First-principles data

InGaZnO₄ (P2/m), substitutional vanadium impurity at the gallium site, with its cations ordered, in its lowest form at each charge; HSE06 (remark: the supercell may bias an open shell's anisotropy; not checked against measurements); defect level E(+2/+1) − Ev, hydrostatic strain with ΔV/V₀ = -1.5%: 1.486 eV; defect level E(+2/+1) − Ev, hydrostatic strain with ΔV/V₀ = +1.5%: 1.597 eV; (+2/+1) charge transition level above the VBM at -2% biaxial strain in the (001) plane: 1.622 eV; (+2/+1) charge transition level above the VBM at +2% biaxial strain in the (001) plane: 1.480 eV; Fermi level above EV at which the stable charge state changes between +2 and +1, at -1% strain under uniaxial stress along [100]: 1.541 eV; Fermi level above EV at which the stable charge state changes between +2 and +1, at +1% strain under uniaxial stress along [100]: 1.539 eV
diamond cubic Si (Fd-3m), interstitial Mn, in its lowest form at each charge; HSE06; defect level E(+2/+1) − Ev, hydrostatic strain with ΔV/V₀ = -1.5%: 0.354 eV; defect level E(+2/+1) − Ev, hydrostatic strain with ΔV/V₀ = +1.5%: 0.420 eV; defect level (+2/+1) above Ev with -2% biaxial strain in the (001) plane, in the energetically preferred orientation: 0.212 eV; defect level (+2/+1) above Ev with +2% biaxial strain in the (001) plane, in the energetically preferred orientation: 0.240 eV; (+2/+1) charge transition level above the VBM at -1% strain under uniaxial stress along [110], most favorable defect orientation: 0.294 eV; (+2/+1) charge transition level above the VBM at +1% strain under uniaxial stress along [110], most favorable defect orientation: 0.356 eV
monoclinic ZrO₂ (P2₁/c), substitutional carbon impurity at the oxygen site (C_O), in its lowest form at each charge; HSE06 (remark: the supercell may bias an open shell's anisotropy; its two charges lie on unlike sites or axes; not checked against measurements); defect level E(+3/-2) − Ev, hydrostatic strain with ΔV/V₀ = -1.5%: 3.029 eV; defect level E(+3/-2) − Ev, hydrostatic strain with ΔV/V₀ = +1.5%: 2.976 eV; (+3/-2) charge transition level above the VBM at -2% biaxial strain in the (001) plane: 3.096 eV; (+3/-2) charge transition level above the VBM at +2% biaxial strain in the (001) plane: 2.964 eV; Fermi level above EV at which the stable charge state changes between +3 and -2, at -1% strain under uniaxial stress along [100]: 3.028 eV; Fermi level above EV at which the stable charge state changes between +3 and -2, at +1% strain under uniaxial stress along [100]: 2.959 eV
β-Si3N4 (P63/m), Hf on Si's site, in its lowest form at each charge; HSE06 (remark: the supercell may bias an open shell's anisotropy; not checked against measurements); defect level E(0/-1) − Ev, hydrostatic strain with ΔV/V₀ = -1.5%: 4.771 eV; defect level E(0/-1) − Ev, hydrostatic strain with ΔV/V₀ = +1.5%: 4.698 eV; (0/-1) charge transition level above the VBM at -2% biaxial strain in the (001) plane: 4.802 eV; (0/-1) charge transition level above the VBM at +2% biaxial strain in the (001) plane: 4.719 eV; (0/-1) charge transition level above the VBM at -1% strain under uniaxial stress along [100], most favorable defect orientation: 4.714 eV; (0/-1) charge transition level above the VBM at +1% strain under uniaxial stress along [100], most favorable defect orientation: 4.695 eV